When the decomposition step of surface-bound cyclic CCCH$_2$CH$_2$CCH(O)CH$_2$CH$_2$ to cyclic CCCH$_2$CH$_2$CH(O)CCHCH$_2$ plus adsorbed H on Ir(211) is calculated with r2SCAN+rVV10//rev-vdW-DF2 (remark: the same calculation in rev-vdW-DF2 missed its lab check), the transition-state energy relative to the adsorbed reactant is 0.50 eV.
We ran r2SCAN+rVV10//rev-vdW-DF2 on MoOCl$_2$* dissociation to MoOCl* + Cl* at the (110) surface of molybdenum (remark: the same calculation in rev-vdW-DF2 missed its lab check) and found that its transition-state energy relative to the adsorbed reactant is 0.07 eV.